DFT results

(111)-oriented fcc cadmium surface, 17.7 Å film; PW91 (remark: doubtful: it includes the strain energy of another functional's geometry); surface energy per unit area: 0.24 J/m^2 [lab value: Cd (phase not stated): mean surface energy 0.67 J/m² (573 K)]
vacancy-ordered double perovskite cesium hexachloromolybdate(IV) [Fm-3m, #225], (111) face, 12.2 Å film; MACE-MPA-0 (machine-learned potential); surface energy per unit area: 0.05 J/m^2
InGaBAs3 [P3m1], (11-20) surface, 7.9 Å film; DFT (r2SCAN) (remark: doubtful: it includes the strain energy of another functional's geometry); surface energy per unit area: 0.36 J/m^2
(11-20)-oriented GeSi2C2Sn surface [P3m1, #156], 5.2 Å film; DFT-PBEsol; surface energy per unit area: 0.99 J/m^2
(100)-oriented TiPtSi2 surface [Pmn21, #31], 8.1 Å film; DFT-PBE; surface energy per unit area: 1.04 J/m^2
Sc2O3 [R-3c], (0001) surface, 7.1 Å film; DFT-PBEsol; surface energy per unit area: 1.24 J/m^2
(110)-oriented aluminum arsenide surface, 6.1 Å film; SevenNet-0 (machine-learned potential); surface energy per unit area: 0.59 J/m^2
(11-20)-oriented TiMoN2 surface [P-6m2, #187], 8.6 Å film; DFT-PBE; surface energy per unit area: 2.54 J/m^2
SnGeSeTe [R3m], (11-20) surface, 4.2 Å film; DFT-PBEsol; surface energy per unit area: 0.27 J/m^2
(110)-oriented NiRhCuAl surface [Pmm2, #25], 4.3 Å film; DFT-PBE (remark: doubtful: it includes the strain energy of another functional's geometry); surface energy per unit area: 1.34 J/m^2
(11-20)-oriented Al2AsSb surface [R3m, #160], 18.7 Å film; revTPSS (remark: doubtful: it includes the strain energy of another functional's geometry); surface energy per unit area: 0.56 J/m^2
(010)-oriented HfTiSi2 surface [Pmc21, #26], 15.4 Å film; DFT-PBEsol (remark: doubtful: it includes the strain energy of another functional's geometry); surface energy per unit area: 2.63 J/m^2
(11-20)-oriented GaInAsSb surface [R3m, #160], 8.8 Å film; DFT-PBE; surface energy per unit area: 0.29 J/m^2
(100)-oriented Sr2CN2Cl2 surface [C2/m, #12], 14.3 Å film; MACE-MPA-0 (machine-learned potential); surface energy per unit area: 0.75 J/m^2
(110)-oriented AuSn4 surface [Ccce, #68], 11.4 Å film; DFT (LDA); surface energy per unit area: 0.64 J/m^2
(101)-oriented MoCo surface [P4/mmm, #123], 4.3 Å film; SevenNet-0 (machine-learned potential); surface energy per unit area: 2.03 J/m^2
(100)-oriented epsilon-Ag3Sn surface [Pmmn, #59], 4.9 Å film; MACE-MPA-0 (machine-learned potential); surface energy per unit area: 0.55 J/m^2
L12 PtAu3 [Pm-3m], (111) surface, 7.0 Å film; EAM (force field); surface energy per unit area: 0.62 J/m^2
(110)-oriented CaF2-type nickel disilicide surface, 3.8 Å film; DFT (LDA) (remark: doubtful: it includes the strain energy of another functional's geometry); surface energy per unit area: 1.66 J/m^2
chalcopyrite CuGaSe2 [I-42d], (110) surface, 7.9 Å film; PBE+D3(BJ) (remark: doubtful: it includes the strain energy of another functional's geometry); surface energy per unit area: 0.58 J/m^2
Al6P4SbAs [Cm], (010) surface, 11.9 Å film; DFT-PBEsol; surface energy per unit area: 0.98 J/m^2
Pb4TeSSe2 [P4mm], (110) surface, 6.1 Å film; PET-MAD-S 1.6 (machine-learned potential); surface energy per unit area: 0.13 J/m^2
(11-20)-oriented WSiC2 surface [P3m1, #156], 4.7 Å film; DFT-PBEsol (remark: doubtful: it includes the strain energy of another functional's geometry); surface energy per unit area: 2.22 J/m^2
(100)-oriented AuCd-type MoPt surface, 4.5 Å film; WC (remark: doubtful: it includes the strain energy of another functional's geometry); surface energy per unit area: 2.50 J/m^2